Calculated properties

Q: What does r2SCAN give for Se-site As (As_Se) in antifluorite Li2Se (1 in every 16 substituted)?
A: The net spin magnetisation per cell is 0.999 Bohr magnetons and the highest spin moment of any atom is 0.286 Bohr magnetons.

Task: estimate the WC result for a neutral vacancy on the Zr sublattice (V_Zr) in orthorhombic ordered Hf0.5Zr0.5O2 (space group Pban) (24 atoms per supercell).
Answer: net spin magnetisation per cell 4 Bohr magnetons and highest spin moment of any atom 0.695 Bohr magnetons

Task: estimate the r2SCAN result for a neutral As vacancy in RbMg2AsSe (space group I-4m2) (under -1% of biaxial strain in the (001) plane (on the ordered crystal's own axes), 25-atom cell).
Answer: net spin magnetisation per cell 1 Bohr magnetons and highest spin moment of any atom 0.048 Bohr magnetons

Q: What does optB86b-vdW give for Hf-site Al (Al_Hf) in rhombohedral Mg2GeHfO6 (space group R3) (1 in every 4 substituted)?
A: The net spin magnetisation per cell is 0.999 Bohr magnetons and the highest spin moment of any atom is 0.119 Bohr magnetons.

Task: estimate the B3LYP result for P substituting for Te in K3SbTe4 (space group I-43m) (1 in 16).
Answer: net spin magnetisation per cell 1 Bohr magnetons and highest spin moment of any atom 0.328 Bohr magnetons

Q: What does PBEsol+U give for a neutral native Zn interstitial (Zn_i) in hexagonal Ni3Zn2O8 (space group P63mc) (26 atoms per supercell)?
A: The net spin magnetisation per cell is 2 Bohr magnetons and the highest spin moment of any atom is 0.853 Bohr magnetons.

Q: What does LDA give for Ge substituting for Sb (site 1 of 3) in In4Ga2P3Sb3 (space group Pmm2) (1 in 6) (remark: doubtful)?
A: The net spin magnetisation per cell is 0.185 Bohr magnetons and the highest spin moment of any atom is 0.056 Bohr magnetons.

Task: estimate the PBEsol result for O-site N (N_O) in rhombohedral BaTiO3 (space group R3m) (N doping level: 16.7%).
Answer: net spin magnetisation per cell 1 Bohr magnetons and highest spin moment of any atom 0.283 Bohr magnetons